GGA-PBEsol run on HfNb2B4 (space group Immm, No. 71), neutral boron vacancy (3-fold site), 35-site supercell finished: density of states within about 0.4 eV of the Fermi energy = 0.226 states/eV per atom
AM05 run on Y4SiSe3 (space group I4/mmm, No. 139) finished: density of states within about 0.4 eV of the Fermi energy = 0.350 states/eV per atom
HSE run on PdAg5Sn2 (space group P3m1, No. 156), substitutional lithium on the silver site (site 3 of 5), 5% Li doping finished: density of states within about 0.4 eV of the Fermi energy = 0.286 states/eV per atom
r²SCAN run on La8Ir3Te4Se (space group R-3m), neutral La vacancy (next to 3 Ir and 3 Te), 32-atom cell finished: density of states within about 0.4 eV of the Fermi energy = 0.627 states/eV per atom
r2SCAN+SOC run on Pt2AuCu (space group P6_3/mmc, No. 194), substitutional zinc on the copper site, 25% Zn doping finished: density of states within about 0.4 eV of the Fermi energy = 0.516 states/eV per atom
optB88-vdW run on Mg4ZrNb3N8 (space group R-3m, No. 166), neutral nitrogen self-interstitial, 32-site supercell finished: density of states within about 0.4 eV of the Fermi energy = 0.274 states/eV per atom
r²SCAN run on WNi3 (space group Pm-3n, No. 223) finished: density of states within about 0.4 eV of the Fermi energy = 0.402 states/eV per atom
HSE run on MnFe2Si (space group Fm-3m) finished: density of states within about 0.4 eV of the Fermi energy = 0.726 states/eV per atom, spin polarization near the Fermi level = -65.27 %, maximum local spin moment = 3.527 μ_B
SG4 run on ScNiAl4 (space group P2_1/m, No. 11), substitutional mercury on the aluminum site (4-fold site), 1 out of 16 finished: density of states within about 0.4 eV of the Fermi energy = 0.343 states/eV per atom
r²SCAN run on Ba5In2Sn (space group Fmmm, No. 69), neutral tin-on-indium antisite (site 1 of 2), 32-site supercell finished: density of states within about 0.4 eV of the Fermi energy = 0.887 states/eV per atom
GGA-PBEsol run on Pd3InAs (space group P1, No. 1), substitutional mercury on the indium site (site 1 of 2), 1 out of 6 finished: density of states within about 0.4 eV of the Fermi energy = 0.396 states/eV per atom
GGA-PBEsol run on Hf7ZrC3N5 (space group P3m1), O substituting for N (site 1 of 5), 20% O finished: density of states within about 0.4 eV of the Fermi energy = 0.273 states/eV per atom